Calculated properties

- Al2AuAgCa (space group P4/nmm, No. 129): DFT-r2SCAN net spin moment 0.00 μB/atom
- TiZrPb2O6 (space group Pmm2, No. 25): DFT-HSE06 net spin moment 0.00 μB/atom